Computed values

InGaZnO4 in a low-density amorphous state at 5.24 g/cm³, nearest metal to an H on metal at an O vacancy holding one H (charge +1) / LAK on r2SCAN geometries (remark: such values missed their lab check; a learned potential made the glass; some sites aren't minima in HSE06; some sites include a lasting rearrangement of the glass) / ⁶⁷Zn nuclear quadrupole coupling constant C_Q (mean absolute value, 7 sites with Zn in that position): 19.5 MHz / ⁶⁷Zn C_Q magnitude (min of 7 Zn sites): 12.9 MHz / greatest magnitude of C_Q = e²qQ/h for ⁶⁷Zn among 7 sites where the species is Zn: 31.0 MHz / 1σ scatter of absolute ⁶⁷Zn C_Q values over 7 sites occupied by Zn: 6.0 MHz / ⁷¹Ga QCC magnitude (C_Q), avg. of 13 sites where the metal is Ga: 15.4 MHz / min abs(C_Q) of ⁷¹Ga for 13 sites with Ga as that atom: 4.9 MHz
BAs (F-43m), shifted antiphase boundary on (110) / r²SCAN (remark: not checked against measurements) / fault energy per unit area: 1546 mJ/m²
substrate-free Hf0.5Zr0.5O2 film 6 cation layers thick, cut parallel to the (110) plane of the tetragonal P42/nmc crystal, indexed on a 3.6 × 3.6 × 5.2 Å cell, Hf and Zr in alternate planes, at +3% biaxial strain, bare, held to its symmetry / r2SCAN+rVV10 (remark: not checked against measurements; keeps its phase only while its symmetry is held) / eff. coordination no., cation layer 1 from the surface, avg. of both faces: 5.0 / eff. coordination no., cation layer 2 from the surface, avg. of both faces: 5.8 / eff. coordination no., cation layer 3 from the surface, avg. of both faces: 5.9
Al2O3 (R-3c), corundum-type, isotropic in-plane tensile strain in (11-20), zero stress normal to the plane / r²SCAN (remark: past the first instability in r2SCAN) / in-plane normal stress in the [1-100] direction at the highest stress (tensile positive, compressive negative): 25.1 GPa / in-plane normal stress perpendicular to [1-100] at maximum stress (tension positive): 42.2 GPa / smallest aluminum–oxygen separation at maximum stress between atoms that were neighbours at zero strain: 1.84 Å / longest Al-O distance at maximum stress among pairs that are neighbours in the undeformed lattice: 2.36 Å